crystal  space group  system  functional  remark  result
S3Se5Ti3V  P3m1  -  LDA  -  D(E) averaged from about 0.4 eV below to about 0.4 eV above EF 0.548 states/eV per atom; spin polarization around the Fermi energy -7.10 %; largest on-site spin moment 0.563 μ_B
Br5ClGeRb2  I4mm  +2.4% biaxial strain in the (001) plane, other dimensions held  HSE06  -  avg. NN distance rNN 2.736 Å; distance from germanium to the closest atom in its first coordination shell 2.293 Å; longest Ge bond length in the first coordination shell 2.492 Å
PbSe4SnZn2  Pmmm  -  r²SCAN  -  formation energy from the elements -0.40 eV per atom
BiTiF6  R-3  +0.75% uniaxial strain along [0001]  PET-OMat-S (machine-learned potential)  doubtful: it relaxed to a cell whose proportions differ from the given one's by over 8%  cell volume per atom 18.2 Å³ per atom
CdHg3S4  R3m  +2.4% uniaxial strain along [1-100]  Stillinger-Weber (force field)  -  cell volume per atom 25.3 Å³ per atom
CuO3V  Im-3  +1.6% biaxial strain in the (111) plane  MACE-MPA-0 (machine-learned potential)  doubtful: the cells may differ in a second way, such as a distortion that only some of them made, so their differences needn't come from the stated change  energy difference ΔE with respect to the unstrained lattice -0.014 meV/atom; mean in-plane stress (negative in compression) 2.330 GPa
Hf3NiPt2Si3  Imm2  -  r²SCAN  -  density ρ 11.16 g/cc; avg. NN distance rNN 2.533 Å; unit-cell edge length a 4.211 Å; unit cell dimension b 12.63 Å; lattice parameter c 5.978 Å; Hf-site bond length averaged over the 10 nearest neighbours 2.822 Å
CsFeI2Br  C2/m  spins up-up-down  PBEsol+U  -  largest on-site spin moment 3.646 μ_B; energy relative to the FM-initialized state -0.076 meV per Fe atom